Relaxed structures from a DFT study of interstitial Na at the perfect 60° dislocation in Si (Fd-3m)

They can include metastable forms and reference structures, such as a clean host or a free molecule. Learned potentials proposed many of the starting structures, and made any amorphous part.

The defect in the dipole's cell (NaSi576, charge +1), relaxed in r2SCAN:
577
Lattice="18.2425 -18.9558 -1.0481 21.6862 18.9558 0.6063 0 0 15.3992" pbc="T T T"
Si 23.797 -0.406 -0.169
Si 17.624 -2.762 -0.06
Si 25.92 0.469 -0.13
Si 19.824 -16.201 0.007
Si 22.11 -15.403 0.02
Si 20.046 -6.724 0.05
Si 22.257 -5.927 0.05
Si 15.475 -3.598 0.007
Si 22.099 -3.562 -0.032
Si 24.306 -2.74 -0.007
Si 15.484 -15.432 0.062
Si 15.637 -13.081 0.131
Si 22.274 -13.035 0.069
Si 17.843 -12.25 0.086
Si 24.548 -12.272 0.111
Si 17.889 -9.891 0.104
Si 24.592 -9.878 0.108
Si 20.1 -9.087 0.08
Si 13.499 -6.833 0.143
Si 26.84 -6.652 0.125
Si 15.64 -5.951 0.085
Si 29.095 -3.31 0.15
Si 11.298 -3.179 0.141
Si 13.54 -9.15 0.172
Si 26.848 -9.078 0.168
Si 29.093 -5.764 0.19
Si 11.341 -9.879 0.34
Si 10.892 -0.931 0.33
Si 31.537 -2.635 0.351
Si 32.229 -0.328 0.432
Si 9.128 -6.142 0.48
Si 38.801 -0.427 0.509
Si 34.505 0.4 0.511
Si 6.913 -6.782 0.602
Si 9.143 -3.856 0.586
Si 34.951 2.734 0.725
Si 4.991 -2.747 0.754
Si 30.794 3.845 0.895
Si 33.026 6.771 0.877
Si 5.436 -0.412 0.966
Si 7.711 0.309 1.037
Si 1.15 0.411 0.971
Si 30.811 6.131 0.999
Si 8.401 2.619 1.132
Si 28.597 9.868 1.139
Si 29.044 0.922 1.191
Si 28.639 3.174 1.345
Si 10.842 3.288 1.342
Si 10.841 5.741 1.296
Si 26.435 6.821 1.338
Si 13.088 9.057 1.317
Si 26.397 9.139 1.308
Si 24.302 13.067 1.347
Si 17.675 5.912 1.434
Si 24.292 5.944 1.399
Si 13.093 6.631 1.36
Si 19.886 6.709 1.433
Si 19.836 9.072 1.401
Si 15.343 9.86 1.373
Si 22.046 9.878 1.376
Si 22.096 12.237 1.394
Si 15.392 12.255 1.371
Si 17.666 13.018 1.411
Si 24.458 15.418 1.416
Si 15.62 2.724 1.497
Si 22.302 2.75 1.547
Si 17.828 3.546 1.517
Si 24.449 3.593 1.485
Si 17.835 15.386 1.462
Si 20.121 16.187 1.473
Si 13.974 -0.458 1.675
Si 20.528 -0.415 1.732
Si 16.112 0.387 1.664
Si 22.7 0.408 1.747
Si 27.183 -0.296 1.777
Si 18.759 -15.399 1.942
Si 18.752 -3.57 1.881
Si 25.538 -3.501 1.948
Si 14.375 -2.808 1.926
Si 20.935 -2.761 1.871
Si 16.523 -16.238 1.965
Si 18.93 -13.039 1.999
Si 21.168 -12.239 1.995
Si 21.218 -9.871 2.005
Si 16.795 -9.098 2.035
Si 23.456 -9.082 2.023
Si 16.736 -6.745 2.011
Si 23.417 -6.702 1.986
Si 18.92 -5.93 1.967
Si 25.651 -5.886 2.025
Si 12.363 -3.908 2.046
Si 27.78 -2.613 2.007
Si 14.578 -12.261 2.064
Si 14.612 -9.924 2.093
Si 27.973 -9.924 2.112
Si 30.23 -6.623 2.138
Si 12.435 -6.19 2.121
Si 32.519 -5.883 2.243
Si 10.237 -9.162 2.303
Si 32.642 -3.497 2.281
Si 34.989 -2.763 2.345
Si 31.183 0.715 2.26
Si 10.23 -6.862 2.365
Si 35.504 -0.433 2.43
Si 37.774 0.381 2.45
Si 8.125 -2.951 2.546
Si 5.865 -5.962 2.55
Si 5.938 -3.636 2.647
Si 33.96 3.617 2.667
Si 10.846 -0.899 2.775
Si 31.757 2.94 2.759
Si 34.058 5.947 2.772
Si 2.193 -0.4 2.896
Si 4.481 0.404 2.935
Si 8.568 -0.67 2.958
Si 4.954 2.742 2.993
Si 29.716 6.831 2.974
Si 29.698 9.134 3.035
Si 7.3 3.464 3.059
Si 7.42 5.855 3.092
Si 27.549 6.057 3.244
Si 9.708 6.596 3.198
Si 11.962 9.899 3.222
Si 25.308 9.937 3.227
Si 12.149 2.623 3.322
Si 14.285 5.875 3.307
Si 16.519 6.691 3.345
Si 23.186 6.733 3.322
Si 16.482 9.071 3.308
Si 23.135 9.086 3.295
Si 18.72 9.858 3.325
Si 18.774 12.226 3.334
Si 25.345 12.263 3.258
Si 21.014 13.028 3.33
Si 25.555 2.803 3.422
Si 14.395 3.493 3.385
Si 27.64 3.733 3.374
Si 21.004 5.918 3.365
Si 21.192 15.388 3.387
Si 23.435 16.219 3.37
Si 12.689 0.305 3.503
Si 18.989 2.748 3.464
Si 21.17 3.56 3.452
Si 17.217 -0.425 3.633
Si 19.378 0.401 3.628
Si 23.919 -0.392 3.688
Si 26.083 0.493 3.695
Si 22.105 -3.556 3.816
Si 17.632 -2.767 3.796
Si 24.319 -2.74 3.841
Si 19.824 -16.198 3.856
Si 15.47 -15.431 3.897
Si 22.106 -15.395 3.869
Si 22.272 -13.03 3.918
Si 17.842 -12.251 3.933
Si 20.101 -9.086 3.928
Si 20.048 -6.721 3.896
Si 15.64 -5.957 3.941
Si 22.261 -5.923 3.897
Si 15.486 -3.603 3.852
Si 11.221 -2.999 3.855
Si 15.632 -13.077 3.969
Si 24.545 -12.268 3.958
Si 17.889 -9.891 3.952
Si 24.592 -9.875 3.956
Si 26.847 -9.078 4.016
Si 13.512 -6.872 4.048
Si 26.837 -6.653 3.971
Si 29.088 -5.765 4.032
Si 29.081 -3.315 3.983
Si 13.544 -9.182 4.051
Si 11.338 -9.903 4.195
Si 31.505 -2.641 4.186
Si 32.071 -0.308 4.195
Si 9.137 -6.096 4.317
Si 34.412 0.41 4.318
Si 6.923 -6.754 4.444
Si 9.136 -3.798 4.41
Si 38.811 -0.433 4.359
Si 5.016 -2.748 4.62
Si 34.928 2.735 4.556
Si 33.017 6.745 4.734
Si 1.138 0.417 4.813
Si 30.804 3.788 4.767
Si 5.537 -0.424 4.857
Si 30.803 6.087 4.86
Si 7.881 0.288 4.975
Si 8.434 2.625 4.993
Si 28.6 9.893 4.982
Si 26.423 6.861 5.134
Si 26.394 9.172 5.129
Si 10.856 3.296 5.2
Si 10.847 5.746 5.15
Si 24.294 5.949 5.241
Si 13.097 6.634 5.211
Si 13.089 9.059 5.166
Si 15.344 9.858 5.225
Si 22.047 9.878 5.228
Si 22.098 12.238 5.247
Si 15.394 12.25 5.222
Si 24.308 13.063 5.209
Si 15.61 2.724 5.344
Si 28.719 2.99 5.321
Si 24.442 3.595 5.331
Si 17.672 5.908 5.285
Si 19.884 6.707 5.286
Si 19.836 9.072 5.253
Si 17.667 13.014 5.261
Si 17.837 15.379 5.309
Si 24.474 15.417 5.28
Si 20.12 16.183 5.321
Si 22.298 2.755 5.389
Si 17.824 3.541 5.368
Si 13.841 -0.504 5.498
Si 16.007 0.376 5.5
Si 20.546 -0.415 5.561
Si 22.708 0.412 5.554
Si 18.757 -3.573 5.734
Si 20.939 -2.762 5.719
Si 27.245 -0.325 5.678
Si 16.511 -16.233 5.806
Si 18.753 -15.402 5.791
Si 18.926 -13.042 5.849
Si 21.166 -12.242 5.846
Si 23.413 -6.707 5.836
Si 18.929 -5.931 5.817
Si 12.291 -3.738 5.809
Si 25.535 -3.512 5.797
Si 14.377 -2.812 5.763
Si 14.597 -12.274 5.919
Si 21.216 -9.873 5.855
Si 16.801 -9.096 5.885
Si 23.454 -9.087 5.872
Si 16.745 -6.741 5.861
Si 12.387 -6.063 5.937
Si 25.648 -5.894 5.875
Si 27.782 -2.644 5.859
Si 14.63 -9.949 5.953
Si 27.974 -9.919 5.96
Si 30.23 -6.617 5.983
Si 10.241 -9.143 6.143
Si 32.518 -5.874 6.087
Si 32.643 -3.483 6.116
Si 10.221 -6.841 6.204
Si 34.99 -2.757 6.185
Si 35.475 -0.422 6.236
Si 31.379 0.661 6.203
Si 37.76 0.385 6.279
Si 5.882 -5.958 6.406
Si 8.186 -2.951 6.419
Si 29.098 0.88 6.373
Si 5.982 -3.628 6.511
Si 34.005 3.626 6.529
Si 31.818 2.941 6.629
Si 34.076 5.953 6.627
Si 2.172 -0.395 6.725
Si 4.441 0.416 6.745
Si 4.953 2.747 6.834
Si 29.708 6.854 6.811
Si 8.77 -0.727 6.915
Si 7.3 3.479 6.899
Si 7.418 5.865 6.937
Si 29.701 9.153 6.874
Si 9.708 6.603 7.046
Si 27.577 3.894 7.135
Si 27.504 6.177 7.059
Si 23.141 9.086 7.146
Si 11.962 9.903 7.07
Si 25.325 9.912 7.087
Si 25.362 12.249 7.115
Si 12.151 2.592 7.181
Si 14.391 3.483 7.239
Si 14.282 5.868 7.159
Si 21.013 5.916 7.215
Si 16.515 6.686 7.196
Si 23.196 6.733 7.171
Si 16.48 9.065 7.158
Si 18.717 9.856 7.176
Si 18.771 12.223 7.184
Si 21.01 13.025 7.18
Si 21.184 15.385 7.235
Si 23.42 16.224 7.212
Si 18.993 2.747 7.314
Si 25.558 2.809 7.256
Si 21.176 3.556 7.303
Si 17.217 -0.42 7.447
Si 12.752 0.278 7.426
Si 23.815 -0.403 7.522
Si 19.393 0.4 7.456
Si 25.948 0.458 7.488
Si 17.624 -2.762 7.639
Si 19.824 -16.201 7.705
Si 22.11 -15.403 7.719
Si 20.046 -6.723 7.749
Si 22.258 -5.927 7.748
Si 15.475 -3.598 7.706
Si 22.099 -3.562 7.666
Si 24.306 -2.74 7.683
Si 15.489 -15.43 7.76
Si 15.639 -13.079 7.83
Si 22.274 -13.034 7.769
Si 24.548 -12.272 7.81
Si 17.845 -12.249 7.785
Si 17.89 -9.89 7.804
Si 24.593 -9.877 7.807
Si 20.101 -9.086 7.78
Si 13.499 -6.832 7.843
Si 26.84 -6.652 7.82
Si 15.641 -5.95 7.785
Si 29.096 -3.311 7.833
Si 11.298 -3.179 7.841
Si 13.541 -9.149 7.871
Si 26.849 -9.078 7.867
Si 29.094 -5.764 7.883
Si 11.341 -9.878 8.039
Si 31.54 -2.64 8.043
Si 10.892 -0.932 8.03
Si 32.257 -0.338 8.102
Si 9.128 -6.142 8.18
Si 38.801 -0.427 8.205
Si 34.524 0.4 8.202
Si 6.913 -6.782 8.302
Si 9.143 -3.857 8.286
Si 34.956 2.737 8.42
Si 4.991 -2.747 8.454
Si 30.796 3.853 8.586
Si 33.027 6.773 8.575
Si 5.436 -0.412 8.666
Si 7.71 0.309 8.737
Si 1.15 0.412 8.669
Si 30.811 6.138 8.696
Si 29.058 0.924 8.812
Si 8.4 2.619 8.832
Si 28.597 9.868 8.839
Si 28.644 3.167 9.041
Si 10.841 3.288 9.041
Si 10.841 5.742 8.995
Si 26.436 6.818 9.036
Si 13.087 9.057 9.013
Si 26.398 9.137 9.007
Si 24.302 13.068 9.047
Si 17.675 5.911 9.133
Si 24.294 5.94 9.096
Si 13.093 6.632 9.059
Si 19.886 6.709 9.132
Si 19.836 9.072 9.1
Si 15.343 9.858 9.073
Si 22.047 9.878 9.076
Si 22.096 12.237 9.094
Si 15.392 12.253 9.067
Si 17.666 13.018 9.11
Si 24.458 15.419 9.115
Si 15.62 2.724 9.196
Si 22.304 2.749 9.244
Si 17.828 3.546 9.216
Si 24.452 3.587 9.177
Si 17.835 15.386 9.157
Si 20.121 16.187 9.172
Si 13.974 -0.459 9.374
Si 20.533 -0.415 9.429
Si 27.165 -0.289 9.43
Si 16.112 0.387 9.364
Si 22.709 0.408 9.437
Si 18.761 -15.399 9.642
Si 18.752 -3.569 9.58
Si 25.523 -3.504 9.643
Si 14.375 -2.809 9.626
Si 20.935 -2.762 9.569
Si 16.525 -16.236 9.664
Si 18.93 -13.038 9.699
Si 21.169 -12.239 9.694
Si 21.218 -9.871 9.704
Si 16.797 -9.097 9.734
Si 23.456 -9.083 9.722
Si 16.737 -6.744 9.71
Si 23.415 -6.703 9.685
Si 18.921 -5.929 9.666
Si 25.65 -5.889 9.721
Si 12.363 -3.908 9.745
Si 27.767 -2.627 9.685
Si 14.582 -12.257 9.763
Si 14.613 -9.922 9.793
Si 27.973 -9.925 9.81
Si 30.233 -6.627 9.828
Si 12.435 -6.19 9.821
Si 32.522 -5.887 9.941
Si 31.251 0.751 9.909
Si 10.237 -9.162 10.003
Si 32.649 -3.501 9.969
Si 34.995 -2.764 10.044
Si 10.229 -6.862 10.065
Si 35.513 -0.435 10.124
Si 37.781 0.381 10.149
Si 8.125 -2.951 10.246
Si 5.865 -5.963 10.25
Si 5.938 -3.637 10.347
Si 33.973 3.626 10.363
Si 10.846 -0.899 10.475
Si 31.765 2.971 10.458
Si 34.062 5.954 10.471
Si 2.192 -0.399 10.595
Si 4.48 0.405 10.634
Si 8.568 -0.67 10.657
Si 4.954 2.742 10.692
Si 29.716 6.83 10.673
Si 29.697 9.133 10.735
Si 7.3 3.463 10.759
Si 7.419 5.855 10.792
Si 27.55 6.052 10.942
Si 9.708 6.596 10.897
Si 11.962 9.895 10.92
Si 25.308 9.936 10.926
Si 12.149 2.623 11.022
Si 14.285 5.875 11.006
Si 16.519 6.69 11.045
Si 23.187 6.73 11.02
Si 16.482 9.07 11.008
Si 23.136 9.084 10.994
Si 18.72 9.858 11.025
Si 18.774 12.226 11.033
Si 25.344 12.262 10.958
Si 21.014 13.028 11.029
Si 25.551 2.801 11.12
Si 14.395 3.493 11.085
Si 21.171 3.559 11.149
Si 27.639 3.724 11.07
Si 21.005 5.917 11.064
Si 21.192 15.388 11.086
Si 23.435 16.219 11.069
Si 12.689 0.304 11.202
Si 18.989 2.747 11.163
Si 17.219 -0.425 11.331
Si 19.381 0.4 11.325
Si 23.912 -0.398 11.385
Si 26.075 0.49 11.391
Si 22.1 -3.558 11.516
Si 17.632 -2.768 11.495
Si 24.314 -2.743 11.541
Na 29.22 -0.425 11.536
Si 19.824 -16.198 11.557
Si 15.477 -15.426 11.598
Si 22.106 -15.396 11.569
Si 22.272 -13.03 11.618
Si 17.844 -12.25 11.633
Si 20.101 -9.086 11.628
Si 20.047 -6.721 11.596
Si 15.64 -5.958 11.64
Si 22.26 -5.925 11.597
Si 15.486 -3.603 11.551
Si 11.22 -2.999 11.555
Si 15.634 -13.073 11.669
Si 24.545 -12.269 11.657
Si 17.889 -9.89 11.652
Si 24.589 -9.877 11.656
Si 26.846 -9.084 11.716
Si 13.511 -6.873 11.748
Si 26.827 -6.659 11.671
Si 29.088 -5.804 11.734
Si 29.064 -3.365 11.69
Si 13.544 -9.183 11.751
Si 11.337 -9.904 11.895
Si 31.532 -2.648 11.884
Si 32.124 -0.293 11.891
Si 9.136 -6.097 12.017
Si 34.452 0.423 12.023
Si 6.923 -6.755 12.144
Si 9.135 -3.798 12.11
Si 38.811 -0.433 12.062
Si 5.016 -2.748 12.32
Si 34.934 2.749 12.259
Si 33.016 6.743 12.434
Si 1.138 0.418 12.514
Si 30.798 3.787 12.472
Si 5.537 -0.424 12.557
Si 30.801 6.087 12.56
Si 7.881 0.288 12.675
Si 8.433 2.625 12.692
Si 28.599 9.892 12.683
Si 26.423 6.859 12.831
Si 26.394 9.17 12.827
Si 10.857 3.296 12.9
Si 10.847 5.746 12.85
Si 24.294 5.947 12.94
Si 13.097 6.633 12.911
Si 13.089 9.058 12.866
Si 15.344 9.857 12.925
Si 22.047 9.878 12.927
Si 15.395 12.25 12.922
Si 22.098 12.238 12.946
Si 24.308 13.063 12.909
Si 15.61 2.724 13.043
Si 28.71 2.99 13.027
Si 24.439 3.592 13.032
Si 17.672 5.908 12.985
Si 19.884 6.706 12.985
Si 19.836 9.071 12.952
Si 17.668 13.013 12.961
Si 17.839 15.378 13.01
Si 24.474 15.417 12.979
Si 20.121 16.183 13.021
Si 22.295 2.755 13.088
Si 17.824 3.54 13.067
Si 13.842 -0.504 13.197
Si 16.008 0.376 13.199
Si 20.545 -0.416 13.259
Si 22.708 0.413 13.255
Si 18.756 -3.573 13.434
Si 20.938 -2.762 13.421
Si 16.51 -16.232 13.509
Si 18.753 -15.402 13.491
Si 18.926 -13.042 13.55
Si 21.166 -12.242 13.546
Si 23.41 -6.709 13.537
Si 18.928 -5.931 13.517
Si 12.291 -3.739 13.508
Si 25.523 -3.515 13.5
Si 14.377 -2.812 13.463
Si 27.176 -0.318 13.457
Si 14.594 -12.277 13.62
Si 21.215 -9.874 13.555
Si 16.8 -9.097 13.585
Si 23.454 -9.088 13.573
Si 16.745 -6.742 13.561
Si 12.387 -6.064 13.637
Si 25.646 -5.897 13.579
Si 27.77 -2.65 13.578
Si 14.628 -9.95 13.653
Si 27.973 -9.92 13.662
Si 30.233 -6.622 13.694
Si 10.24 -9.144 13.843
Si 32.52 -5.873 13.787
Si 32.647 -3.481 13.83
Si 10.221 -6.842 13.904
Si 34.994 -2.758 13.887
Si 31.357 0.652 13.912
Si 35.475 -0.423 13.952
Si 37.761 0.386 13.983
Si 5.882 -5.958 14.106
Si 8.186 -2.951 14.119
Si 5.983 -3.628 14.211
Si 29.064 0.903 14.158
Si 33.998 3.621 14.233
Si 31.808 2.936 14.332
Si 34.072 5.949 14.328
Si 2.172 -0.395 14.426
Si 4.441 0.416 14.445
Si 4.953 2.747 14.534
Si 29.707 6.851 14.514
Si 8.77 -0.727 14.615
Si 7.3 3.478 14.599
Si 7.418 5.865 14.637
Si 29.701 9.151 14.575
Si 9.708 6.602 14.746
Si 27.568 3.897 14.841
Si 27.501 6.18 14.759
Si 23.141 9.086 14.845
Si 11.963 9.899 14.772
Si 25.325 9.912 14.785
Si 25.362 12.248 14.813
Si 12.151 2.592 14.881
Si 14.392 3.482 14.938
Si 14.282 5.867 14.858
Si 21.012 5.916 14.915
Si 16.515 6.685 14.896
Si 23.196 6.733 14.87
Si 16.48 9.065 14.858
Si 18.717 9.855 14.875
Si 18.772 12.223 14.885
Si 21.01 13.025 14.879
Si 21.184 15.384 14.935
Si 23.42 16.224 14.912
Si 18.992 2.747 15.013
Si 25.549 2.813 14.964
Si 21.175 3.556 15.004
Si 17.217 -0.42 15.147
Si 12.752 0.278 15.125
Si 19.392 0.4 15.156
